First-principles data

| compound | symmetry | system | functional | remark | result |
|---|---|---|---|---|---|
| MoP | P-6m2 | free-standing 1.13 nm thick (11-20) film, 7 atomic layers, with 5.6 N atoms/nm² adsorbed in an ordered layer on the top face, 300 K, current along [0001], by projection on atomic spheres | r²SCAN | magnetic here, unlike the bulk, perhaps spuriously; functionals differ widely on its moments | G_ads/G_total (ballistic, adsorbed N) 1.5 %; proportion of the total ballistic conductance G_bal on the Mo and P atoms of plane 1 from the top 18.3 %; proportion of the total ballistic conductance G_bal on the Mo and P atoms of plane 2 from the top 11.7 %; proportion of the total ballistic conductance G_bal on the Mo and P atoms of plane 3 from the top 13.7 %; proportion of the total ballistic conductance G_bal on the Mo and P atoms of plane 4 from the top 12.4 %; proportion of the total ballistic conductance G_bal on the Mo and P atoms of plane 5 from the top 11.5 % |
| detachment of the CH2CH2CHCHCH2CHCHCH ring from Rh(cyclo[CH2CH2CHCHCH2CHCHCH])* on Rh(100), with both the ring and Rh remaining adsorbed | - | - | optB88-vdW//rev-vdW-DF2 | the same calculation in rev-vdW-DF2 missed its lab check; DFT didn't follow the whole path | ETS − EIS, with the adsorbed reactant as initial state 0.91 eV |
| anatase (O2Ti) | - | Mn atom occupying a Ti lattice site (Mn_Ti), total magnetization (μB): 2 for q = +1, 3 for q = 0 | HISS | the same atoms are lower as another defect; the spin is unsure; may be a broken-symmetry spin state; the host itself traps this carrier about as well; this method missed its lab check | (0/+) donor level above the valence band 1.27 eV; (0/+) donor level below the conduction band 3.20 eV |
| one Se atom on free-standing monolayer 1H-MoS2 with O in place of one S of the upper face | - | - | RPBE-D3(0) on r²SCAN+rVV10 geometries | r2SCAN+rVV10 missed the one such barrier measured; bonds of the sheet break open; new bonds form within the sheet; partly strain, at r2SCAN+rVV10's lattice constant | TS energy for crossing the sheet (free-atom reference) 5.93 eV; ETS for crossing the sheet vs an adatom on the pristine sheet 7.45 eV |
| 3C-CSi | No. 216 | Si interstitial (Si_i), total magnetization (μB): 0 for q = +4, 1 for q = +3 | HSE06 | depends on the cell's size; such barriers missed their lab check, and real ones can be far lower | Marcus barrier for electron capture in charge state +4 0.82 eV; classical barrier to hole trapping by the defect in charge state +3, from configuration-coordinate curves 1.80 eV |
| bixbyite O3Sc2 | - | Al–vacancy complex (Al_Sc–V_O), lowest formation energy configuration for each q | HSE06 | not checked against measurements | change in defect formation energy at -1.5% volumetric strain under hydrostatic deformation, charge state 0 -136 meV; change in defect formation energy at +1.5% volumetric strain under hydrostatic deformation, charge state 0 123 meV; strain-induced change in formation energy of the defect in charge state 0, most favourable orientation, (001) biaxial strain of -2% -253 meV; strain-induced change in formation energy of the defect in charge state 0, most favourable orientation, (001) biaxial strain of +2% 134 meV; change in defect formation energy at -1% strain under uniaxial stress along [110] for charge state 0, most favorable orientation -60 meV; change in defect formation energy at +1% strain under uniaxial stress along [110] for charge state 0, most favorable orientation 22 meV |
| adsorbed Mo monomer at a type-B step (triangular microfacet) on Mg(0001) | - | - | transition-state theory on r²SCAN+rVV10 | this method missed its lab check on barriers; the adatom is metastable, as it's lower once it enters or rearranges the surface; functionals disagree on its spin; the prefactor is assumed, and may be tenfold off; only a scale, as the barrier is under 3 kT | single-path rate of adatom descent at the step via atomic exchange at 25 °C 4.2e+11 s⁻¹; single-path rate of adatom descent at the step via atomic exchange at 100 °C 5e+11 s⁻¹; single-path rate of adatom descent at the step via atomic exchange at 250 °C 6.1e+11 s⁻¹; single-path rate of adatom descent at the step via atomic exchange at 400 °C 6.8e+11 s⁻¹ |
| O interstitial near the amorphous HfO2/amorphous InGa3Zn2O8 interface | - | d = 3.1 Å from interface 1 into a-HfO2, first shell: 1 Hf / 2 O (charge +2), 4 Hf (charge -2) | HSE06 | one site in one model; the defect moves or rebonds away from this site | total spin magnetization in charge state +1 1 μB; nearest-neighbor distance of the O atom, to Hf, charge state +1 1.938 Å; net atomic charge on the O atom from IAO population analysis, charge state +1 -0.76 e; largest atomic Hirshfeld spin population, on O, charge state +1 0.57 μB |
| polar orthorhombic (Pca21) HfO2 with Y on 12.5% of the cation sites and compensating vacancies on 3.12% of the O sites | - | (001) film at -2% biaxial strain, one quasi-random Hf28Y4O62 cell, uniform polarization reversal with oxygen crossing the cation planes, through Pbcm | HSE06 on r²SCAN+rVV10 geometries | - | calculated energy band gap (at the transition state) 4.46 eV |
| the gas-phase reaction MoH2Cp2 + Si(NH2)(OSiH3)3 → MoH2(NH2)Cp + Si(OSiH3)3(cyclo[CHCHCHCHCH]) | - | second reactant: a molecular model of an amino group on oxide; surface modeled: silicon oxynitride | PW6B95-D3(BJ)//ωB97X-D3(BJ) | not checked against measurements; the saddle lies below the separated products; another of the model's groups binds in the highest saddle, which may lie too low; part of the path wasn't followed, so the barrier may be higher | ΔH‡(298 K) from separated reactants on the singlet surface 216.2 kJ mol⁻¹ |
| the gas-phase protolysis Ni(CH2CHCH2)Cp + CH3CH2OH → Ni(CH3CH2O)Cp + CH3CHCH2 | - | - | ωB97X-D3(BJ) | - | Ni-O distance (new bond, first product) 1.74 Å; MBO of the newly formed Ni–O bond in product 1 0.98; q_Hirshfeld(Ni) in product 1 0.30 e; H-C bond length in the second product (bond formed by the reaction) 1.10 Å; BO_Mayer(H–C) of the new bond in product 2 0.96 |
| corundum (Al2O3) | - | Ru atom occupying an Al lattice site (Ru_Al), charge -2, spin 1/2, about C1 symmetry, nucleus: O with 4 Al at 1.84 to 2.02 Å, 4.77 Å from the atom with the most spin | r²SCAN on HSE06 geometries | this charge is never the stable one | nuclear quadrupole coupling constant of ¹⁷O 3.38 MHz; integrated spin magnetization in the atom's Voronoi volume 0.005 electrons |